Relaxed structures from a DFT study of the etch step (*O)SiCl3 + HCl(g) → *OH + SiCl4(g) (HCl breaking the last Si-O back bond; once the site has reacted with 2 HCl) on α-cristobalite SiO2(101) with 4.9 Cl per nm²

They can include metastable forms, forms that only their symmetry keeps from distorting, and reference structures, such as a clean host or a free molecule. Many lattices were held, and may come from another functional. Learned potentials proposed many of the starting structures, and made any amorphous part.

A slab (7 Cl, 11 H, 56 O and 31 Si atoms), relaxed in r2SCAN+rVV10 with the first 40 atoms held:
105
Lattice="12.8567 0 0 -2.0524 12.6918 0 0 0 25" pbc="T T F"
H 7.08 2.814 6
H 3.353 5.987 6
H -0.375 9.16 6
H 8.755 12.333 6
H 1.73 0.184 6.474
H 10.859 3.357 6.474
H 7.132 6.53 6.474
H 3.405 9.703 6.474
O 5.86 1.102 7.332
O 2.133 4.275 7.332
O 11.262 7.448 7.332
O 7.535 10.621 7.332
Si 6.589 2.542 7.355
Si 2.862 5.715 7.355
Si -0.866 8.888 7.355
Si 8.264 12.061 7.355
Si 2.254 0.295 7.843
O 9.267 0.518 7.774
Si 11.383 3.467 7.843
O 5.539 3.691 7.774
Si 7.656 6.64 7.843
O 1.812 6.864 7.774
Si 3.929 9.813 7.843
O 10.941 10.037 7.774
O 0 2.816 7.898
O 9.129 5.989 7.898
O 5.402 9.162 7.898
O 1.675 12.335 7.898
Si 5.232 0.017 8.345
O 2.383 1.84 8.29
Si 1.505 3.19 8.345
O 11.512 5.013 8.29
Si 10.634 6.363 8.345
O 7.785 8.186 8.29
Si 6.907 9.536 8.345
O 4.058 11.358 8.29
O 7.806 2.577 8.414
O 4.078 5.75 8.414
O 0.351 8.923 8.414
O 9.481 12.096 8.414
Si 9.099 1.715 8.849
Si 5.377 4.893 8.843
Si 1.65 8.065 8.84
Si 10.78 11.239 8.842
O 10.406 2.671 8.868
O 6.683 5.845 8.868
O 2.953 9.02 8.867
O -0.775 12.198 8.867
O 5.255 0.66 9.83
O 1.542 3.845 9.823
O 10.656 6.982 9.841
O 6.96 10.165 9.831
O 8.886 1.103 10.328
O 5.172 4.297 10.328
O 1.449 7.451 10.318
O 10.608 10.628 10.324
Si 4.702 0.428 11.323
Si 1.062 3.623 11.344
O 5.808 8.372 11.337
Si 6.395 9.882 11.322
O 0.391 2.162 11.43
O 9.476 5.287 11.446
Si 10.168 6.745 11.36
O 1.916 11.68 11.361
O 11.127 0.639 11.652
O 3.607 1.566 11.708
O 5.187 10.85 11.729
Si 9.616 1.218 11.764
O 7.332 3.792 11.77
Si 5.848 4.422 11.791
O -0.003 4.761 11.758
O 3.6 6.969 11.78
Si 2.128 7.633 11.773
O 9.117 7.906 11.768
Si -1.604 10.798 11.796
O -0.143 10.113 11.87
H 5.312 11.784 11.962
O 2.281 9.195 12.146
O 9.691 2.773 12.208
O -1.417 12.358 12.181
O 5.984 0.561 12.306
Si 12.571 0.983 12.281
Si 8.81 4.115 12.33
O 5.963 5.957 12.269
Si 5.09 7.309 12.305
Si 1.365 10.504 12.307
O 2.321 3.743 12.352
O 11.427 6.851 12.369
O 7.653 10.017 12.357
O 8.807 0.32 12.847
Si 3.541 2.778 12.779
O 4.921 3.603 12.826
Si -0.151 5.976 12.821
O 1.176 6.89 12.841
Si 8.938 9.138 12.803
O 10.249 10.08 12.833
H 7.243 12.277 13.233
H 5.87 0.526 13.26
Cl 12.371 1.522 14.223
Cl 5.001 8.014 14.202
Cl 1.416 11.111 14.242
Cl 8.717 4.688 14.268
Cl 3.231 2.052 14.64
Cl -0.427 5.263 14.685
Cl 8.667 8.445 14.679

A slab (7 Cl, 11 H, 56 O and 31 Si atoms), relaxed in r2SCAN+rVV10 with the first 40 atoms held:
105
Lattice="12.8567 0 0 -2.0524 12.6918 0 0 0 25" pbc="T T F"
H 7.08 2.814 6
H 3.353 5.987 6
H -0.375 9.16 6
H 8.755 12.333 6
H 1.73 0.184 6.474
H 10.859 3.357 6.474
H 7.132 6.53 6.474
H 3.405 9.703 6.474
O 5.86 1.102 7.332
O 2.133 4.275 7.332
O 11.262 7.448 7.332
O 7.535 10.621 7.332
Si 6.589 2.542 7.355
Si 2.862 5.715 7.355
Si -0.866 8.888 7.355
Si 8.264 12.061 7.355
Si 2.254 0.294 7.843
O 9.266 0.518 7.774
Si 11.383 3.467 7.843
O 5.539 3.691 7.774
Si 7.656 6.64 7.843
O 1.812 6.864 7.774
Si 3.929 9.813 7.843
O 10.942 10.037 7.774
O 0 2.816 7.898
O 9.129 5.989 7.898
O 5.402 9.162 7.898
O 1.675 12.335 7.898
Si 5.232 0.017 8.345
O 2.383 1.84 8.29
Si 1.505 3.19 8.345
O 11.512 5.013 8.29
Si 10.634 6.363 8.345
O 7.785 8.186 8.29
Si 6.907 9.536 8.345
O 4.058 11.358 8.29
O 7.806 2.577 8.414
O 4.078 5.75 8.414
O 0.351 8.923 8.414
O 9.48 12.096 8.414
Si 9.1 1.716 8.844
Si 5.377 4.893 8.844
Si 1.65 8.066 8.84
Si 10.78 11.239 8.843
O 10.407 2.671 8.869
O 6.683 5.846 8.868
O 2.955 9.017 8.868
O -0.775 12.196 8.868
O 5.269 0.648 9.835
O 1.533 3.828 9.831
O 10.671 6.995 9.834
O 6.951 10.174 9.828
O 8.888 1.112 10.328
O 5.179 4.298 10.33
O 1.446 7.453 10.318
O 10.593 10.636 10.327
Si 4.727 0.407 11.341
Si 1.038 3.596 11.347
Si 10.165 6.776 11.348
O 5.832 8.325 11.301
Si 6.402 9.847 11.308
O 0.297 2.164 11.414
O 9.406 5.353 11.416
O 1.935 11.654 11.355
O 5.216 10.9 11.616
O 3.599 1.526 11.703
O 9.136 7.952 11.748
O 11.049 0.619 11.774
Si 9.584 1.301 11.766
O 7.325 3.772 11.794
Si 5.832 4.397 11.805
O -0.004 4.759 11.758
O 3.595 6.968 11.779
Si 2.121 7.632 11.774
Si -1.625 10.816 11.801
O -0.164 10.128 11.865
O 9.763 2.87 12.134
O 2.27 9.193 12.154
O -1.45 12.377 12.181
H 6.807 0.464 12.348
Si 12.527 0.99 12.312
Si 8.806 4.157 12.306
O 5.949 5.931 12.301
Si 5.093 7.291 12.286
Si 1.346 10.505 12.308
O 2.289 3.672 12.363
O 11.415 6.838 12.37
O 7.612 9.979 12.38
O 5.849 0.555 12.478
H 4.82 10.898 12.493
O 8.581 0.57 12.819
Si 3.529 2.722 12.79
O 4.889 3.585 12.821
Si -0.155 5.97 12.82
O 1.169 6.889 12.841
Si 8.93 9.152 12.814
O 10.225 10.113 12.846
H 8.771 0.646 13.758
Cl 5.007 8.088 14.154
Cl 1.381 11.087 14.247
Cl 12.399 1.557 14.253
Cl 8.744 4.684 14.26
Cl 3.217 2.028 14.657
Cl -0.427 5.267 14.69
Cl 8.688 8.416 14.678

A slab (7 Cl, 11 H, 56 O and 31 Si atoms), relaxed in r2SCAN+rVV10 with the first 40 atoms held:
105
Lattice="12.8567 0 0 -2.0524 12.6918 0 0 0 25" pbc="T T F"
H 7.08 2.814 6
H 3.353 5.987 6
H -0.375 9.16 6
H 8.755 12.333 6
H 1.73 0.184 6.474
H 10.859 3.357 6.474
H 7.132 6.53 6.474
H 3.405 9.703 6.474
O 5.86 1.102 7.332
O 2.133 4.275 7.332
O 11.262 7.448 7.332
O 7.535 10.621 7.332
Si 6.589 2.542 7.355
Si 2.862 5.715 7.355
Si -0.866 8.888 7.355
Si 8.264 12.061 7.355
Si 2.254 0.295 7.843
O 9.267 0.518 7.774
Si 11.383 3.467 7.843
O 5.539 3.691 7.774
Si 7.656 6.64 7.843
O 1.812 6.864 7.774
Si 3.929 9.813 7.843
O 10.941 10.037 7.774
O 0 2.816 7.898
O 9.129 5.989 7.898
O 5.402 9.162 7.898
O 1.675 12.335 7.898
Si 5.232 0.017 8.345
O 2.383 1.84 8.29
Si 1.505 3.19 8.345
O 11.512 5.013 8.29
Si 10.634 6.363 8.345
O 7.785 8.186 8.29
Si 6.907 9.536 8.345
O 4.058 11.358 8.29
O 7.806 2.577 8.414
O 4.078 5.75 8.414
O 0.351 8.923 8.414
O 9.481 12.096 8.414
Si 5.378 4.89 8.846
Si 1.649 8.065 8.838
Si 10.78 11.239 8.842
Si 9.102 1.714 8.853
O 10.406 2.673 8.864
O 6.68 5.848 8.868
O 2.956 9.021 8.873
O -0.774 12.195 8.867
O 5.243 0.656 9.828
O 1.543 3.827 9.832
O 10.672 7.006 9.829
O 6.926 10.162 9.838
O 8.903 1.104 10.331
O 5.182 4.288 10.332
O 1.455 7.452 10.318
O 10.597 10.628 10.323
Si 4.747 0.363 11.338
Si 1.054 3.58 11.349
Si 10.157 6.781 11.341
O 5.824 8.278 11.297
Si 6.39 9.798 11.316
O 1.944 11.613 11.31
O 0.304 2.153 11.396
O 9.381 5.368 11.384
O 9.14 7.965 11.749
O 5.12 10.744 11.727
O 11.054 0.608 11.782
Si 9.586 1.293 11.792
O 3.679 1.481 11.799
O 7.339 3.743 11.781
Si 5.852 4.37 11.801
O 0.035 4.756 11.778
O 3.595 6.946 11.795
Si 2.127 7.623 11.774
H 4.29 10.25 11.796
Si -1.627 10.815 11.798
O -0.169 10.106 11.864
O 9.79 2.884 12.074
O 2.308 9.199 12.13
H 4.546 12.308 12.219
O -1.435 12.375 12.167
Si 12.53 0.986 12.31
Si 8.825 4.152 12.279
O 5.964 5.899 12.305
Si 5.099 7.248 12.306
Si 1.338 10.492 12.295
O 5.99 0.373 12.372
O 2.317 3.629 12.357
O 11.408 6.816 12.363
O 7.6 9.983 12.363
Si 3.556 2.711 12.838
O 4.924 3.56 12.834
Si -0.154 5.971 12.827
O 1.154 6.921 12.844
Si 8.922 9.165 12.814
O 10.218 10.124 12.844
O 8.714 0.581 12.939
H 7.796 0.869 13.045
Cl 12.455 1.576 14.241
Cl 8.767 4.688 14.229
Cl 5.018 8.035 14.169
Cl 1.39 11.104 14.217
Cl 3.242 2.07 14.719
Cl -0.415 5.285 14.701
Cl 8.672 8.433 14.674
